Calculated properties

CrGdS3 (No. 62)
functional: r²SCAN
energy offset ΔE to the next same-spin valence band: 0.07 eV

CdCuF6 (No. 148)
functional: r²SCAN
bulk resistivity times mean free path along the axis where the product is largest: 101 ×10⁻¹⁶ Ω m²
transport spin polarisation: 100 %

C14H22N2NiO4S4 (No. 2)
functional: r2SCAN+rVV10
electron effective mass along a: 2.5 mₑ
me* at 14° from the (010) plane normal: 3.1 mₑ
electron effective mass perpendicular to the ab plane: 21 mₑ

ordered Zr3In0.5Ga0.5 (No. 123)
functional: r²SCAN
average QTAIM charge of Zr: 0.51 e
average QTAIM charge of In: -1.49 e
average QTAIM charge of Ga: -1.55 e